| formula | symmetry | system | method | remark | result |
|---|---|---|---|---|---|
| Ba4Sb4Ti | P42/nmc | point defect Te_Sb | r2SCAN+rVV10 with HSE06 band edges | - | number of singly occupied orbitals in the +1 charge state 0.00; number of singly occupied orbitals in the 0 charge state 1 |
| La3YO6 | R-3 | neutral O vacancy, site 18f at 0.03 0.21 0.41, O-rich | r²SCAN | - | E_f (unrelaxed) 6.95 eV; ΔM_net 0.0 μ_B |
| MnN2Si | Pna21 | Mn_Si–Si_Mn double antisite, charge: 0 | r²SCAN | - | site-exchange energy for two neighboring atoms 2.67 eV |
| C10H14Cl2N4O7P2 | C2/c | point defect V_C, 8f (0.12, 0.17, 0.4) | r2SCAN+rVV10 with HSE06 band edges | further charges may be stable | (+2/0) defect level above the top of the valence band 0.97 eV; (+2/0) defect level below the bottom of the conduction band 2.64 eV; (0/-1) defect level above the top of the valence band 2.50 eV; (0/-1) defect level below the bottom of the conduction band 1.11 eV |
| FO3PSn | P21/c | point defect V_O, 4e site (0.24, 0.58, 0.98) | r2SCAN+rVV10 with HSE06 band edges | further charges may be stable | (+2/0) defect level above the top of the valence band 1.49 eV; (+2/0) defect level below the bottom of the conduction band 2.96 eV |
| O8SnSr6 | Fm-3m | point defect Sr_Sn, growth conditions most conducive to defect formation | r2SCAN with HSE06 band edges | further charges may be stable | formation energy in the -1 charge state with the Fermi level at the valence band maximum 4.00 eV; formation energy in the -2 charge state with the Fermi level at the valence band maximum 5.70 eV |
| Fe10Si | C2/m | (112) facet, terminated by Fe10Si over Fe10Si | r²SCAN | - | surface formation energy 2.46 J m-2 |
| Ca2Pd2Ga | C2/c | (001) surface, ending in half a plane of Ga over Ca | r²SCAN | - | tensile surface stress τ averaged over in-plane directions 1.1 N/m |
| Nb2VC2 | C2/m | (20-1) surface, ending in Nb over NbC2 | r²SCAN | - | tensile surface stress τ averaged over in-plane directions 3.6 N/m |
| Ag2S2SnTe | Imm2 | point defect F_S, growth conditions most conducive to defect formation | r2SCAN+rVV10 with HSE06 band edges | further charges may be stable | formation energy in the +1 charge state with the Fermi level at the valence band maximum 0.59 eV; formation energy in the -1 charge state with the Fermi level at the valence band maximum 1.83 eV |
| O15Pd5Sr6 | C2 | point defect V_O, 4c lattice site at (0.14, 0.85, 0.85) in reduced coordinates | DD-RSH-CAM | - | (+1/0) defect level above the top of the valence band 1.43 eV; (+1/0) defect level below the bottom of the conduction band 2.31 eV; (0/-1) defect level above the top of the valence band 2.07 eV; (0/-1) defect level below the bottom of the conduction band 1.67 eV |
| AlGaO3 | Pna21 | point defect Si_Al, at (0.18, 0.47, 0.2) on Wyckoff site 4a, growth optimized to form this defect | r2SCAN with HSE06 band edges | - | formation energy in the +1 charge state with the Fermi level at the valence band maximum -2.54 eV; formation energy in the 0 charge state with the Fermi level at the valence band maximum 2.72 eV; formation energy in the -1 charge state with the Fermi level at the valence band maximum 8.20 eV |
| SiY | Pnma | (100) facet, terminated by Y over Si | r²SCAN | - | surface relaxation Δz of the outer Y atoms (relative to the slab center, outward positive) -0.18 Å |
| SSeZn2 | P-4m2 | point defect H_i, growth conditions most conducive to defect formation | r2SCAN with HSE06 band edges | - | formation energy with the Fermi level at midgap 1.88 eV |
| Cu2GeHgS3Se | Cm | point defect Ni_Cu | r2SCAN with HSE06 band edges | - | number of singly occupied orbitals in the +1 charge state 2; number of singly occupied orbitals in the 0 charge state 1 |
| shandite-type Co3InS2Sn | - | point defect Cl_S | r2SCAN with HSE06 band edges | - | (+1/0) defect level above the top of the valence band 0.71 eV; (+1/0) defect level below the bottom of the conduction band 0.01 eV |
| LuO4Y | Cm | point defect V_Y, in equilibrium with the host's decomposition products | r2SCAN with HSE06 band edges | further charges may be stable | formation energy with the Fermi level at midgap 0.34 eV |
| Ag6W3O8(TeO3)4 | C2/c | O vacancy, site 8f at 0.21 0.06 0.34 | DD-RSH-CAM | further charges may be stable | (+2/0) defect level above the top of the valence band 2.54 eV; (+2/0) defect level below the bottom of the conduction band 2.44 eV |
| GaPO4 | C2221 | (011) surface, ending in 2 O over O, from the bulk band edges | r²SCAN | - | EA 4.09 eV |
| alpha-CW | - | dilute point defect Sc_W | r²SCAN | - | ΔH_sol at saturation 2.97 eV; change in volume on solute incorporation 3.2 Å³ per solute atom |
| CuSmSn | P63mc | (10-10) facet, terminated by CuSn over 2 Sm | r²SCAN | - | tensile surface stress τ averaged over in-plane directions 0.3 N/m |
| HfO2 | Pca21 | nearest-neighbor La_Hf–Zr_Hf pair | HSE06 | - | E_b (positive = bound) for (La_Hf–Zr_Hf)^{0} from La_Hf^{0} + Zr_Hf^{0} 0.01 eV; E_b (positive = bound) for (La_Hf–Zr_Hf)^{-1} from La_Hf^{-1} + Zr_Hf^{0} 0.01 eV |
| CuFeSb | P4/nmm | (001) facet, terminated by Sb over Cu | r²SCAN | - | tensile surface stress τ averaged over in-plane directions 2.0 N/m |
| N2O3Zr3 | Cm | point defect H_i | r2SCAN with HSE06 band edges | - | (+1/-1) defect level above the top of the valence band 2.83 eV; (+1/-1) defect level below the bottom of the conduction band 1.05 eV |
| Ba2SiTe4 | P21/m | (10-1) facet, terminated by Ba over Te | r2SCAN+rVV10 | - | surface relaxation Δz of the outer Ba atoms (relative to the slab center, outward positive) -0.34 Å |
| Hg2Te3Zn | Cc | point defect Fe_Zn | r2SCAN+rVV10 with HSE06 band edges | - | (+1/0) defect level above the top of the valence band 0.26 eV; (+1/0) defect level below the bottom of the conduction band 0.40 eV |
| As2Cu | P21/c | (100) facet, terminated by Cu over As | r²SCAN | - | tensile surface stress τ averaged over in-plane directions -0.4 N/m |
| Cs3O8P2Y | P21 | point defect F_O, Wyck. 2a, frac. coords. 0.43 0.32 0.99 | r2SCAN with HSE06 band edges | - | (+1/-1) defect level above the top of the valence band 4.14 eV; (+1/-1) defect level below the bottom of the conduction band 2.12 eV |
| O2Sr | Pnma | point defect N_O, 4c lattice site at (0.37, 0.25, 0.57) in reduced coordinates | r2SCAN with HSE06 band edges | - | number of singly occupied orbitals in the +1 charge state 0.00; number of singly occupied orbitals in the 0 charge state 1; number of singly occupied orbitals in the -1 charge state 0.00 |
| Ga3O14SbSi2Sr3 | P321 | point defect Li_Sr, growth conditions most conducive to defect formation | r2SCAN with HSE06 band edges | further charges may be stable | formation energy in the 0 charge state with the Fermi level at the valence band maximum 2.02 eV; formation energy in the -1 charge state with the Fermi level at the valence band maximum 3.96 eV |
| Ca4NiO6 | R-3c | point defect Nd_Ca, 18e site (0.37, 0, 0.25) | HSE06 | further charges may be stable; 4f levels left out | (+1/0) defect level above the top of the valence band 1.62 eV; (+1/0) defect level below the bottom of the conduction band 1.42 eV |
| CaP4 | P21/c | (100) facet, terminated by half a plane of Ca over P | r²SCAN | - | surface formation energy 0.81 J m-2 |